Computed values

clean Pd(111), recoil ejection of Pd from the surface, outward kick perpendicular to the surface on the top-layer Pd that is the highest atom, 9 Pd-Pd surface bonds, 0.79 nm² supercell at 0 K by r2SCAN molecular dynamics (remark: this method missed its lab check on differences between elements' cohesive energies; r2SCAN probably overstates the slab's magnetism) → threshold energy for recoil ejection 5.49 eV, threshold recoil energy normalized to the frozen-atom removal energy 1.05
initially bare amorphous HfO2, with O replaced by 2 F at 5.0 per nm², recoil ejection of HfF5 from the surface, outward kick normal to the surface on all of HfF5 including shared ligands, 1 Hf-F and 4 F-Hf bonds to the surface, Hf 1.87 Å below the highest atom, A = 1.19 nm², T = 0 K by r2SCAN molecular dynamics (remark: not checked against measurements; it probably comes clear as an ion, and the cost of making it neutral is counted; a learned potential made the glass; the threshold for a recoil of one of its atoms alone could be quite different) → threshold energy for recoil ejection 13.0 eV, threshold recoil energy normalized to the frozen-atom removal energy 1.00